Computed values

We ran DFT (r2SCAN) on a (110) slab of lithium phosphate (Li3PO4) (space group P-43n, no. 218) and found that its ionisation energy is 5.58 eV.